DFT results

| Crystal | Symmetry | Case | Theory | IP [eV] |
|---|---|---|---|---|
| beta-Cu3V2O8(001) | - | top layer O (out of VO), then O, V (out of VO) and Cu, from the bulk band edges | r²SCAN | 7.97 |
| MnHfSb2O8 | Cmmm | (130) surface, ending in half a plane of Sb over 2 O, from the bulk band edges | HSE | 6.11 |
| CdC12N2H10Br2(100) | P-1, #2 | top layer Br, then H, from the bulk band edges | HSE | 7.47 |
| gamma-Ca3(PO4)2(01-12) | - | top layer O, then Ca, O and P, from the bulk band edges | r²SCAN | 7.04 |
| calcium ferrite-type MgAl2O4(201) | - | top layer Al, then O, from the bulk band edges | HSE | 8.83 |
| B2S3(101) | P2_1/c, #14 | top layer S (out of BS), then B (out of BS), S, BS, B4S6, BS, S, BS, BS and S, from the bulk band edges | r2SCAN+rVV10 | 6.51 |
| La3Os2O10(110) | C2/m, #12 | top layer half a plane of La, then O and O, from the bulk band edges | HSE | 4.32 |
| Ca2Zr7O16(0001) | R-3, #148 | top layer 3 O, then 3 Zr, from the bulk band edges | r²SCAN | 6.57 |
| Rb2LiGaF6(0001) | R-3m, #166 | top layer half a plane of Li, then Rb, from the bulk band edges | HSE | 8.55 |
| BaSnSiSe4(100) | P2_1/m, #11 | top layer 2 Se, then Si, from the bulk band edges | HSE | 5.68 |
| Sr5CaO6(131) | C2/m, #12 | top layer Sr5CaO6, then Sr5CaO6, from the bulk band edges | r²SCAN | 4.02 |
| ordered Mg0.5Zn0.5Se(001) | P-4m2, #115 | top layer half a plane of Zn, then Se, from the bulk band edges | r2SCAN+rVV10 | 6.15 |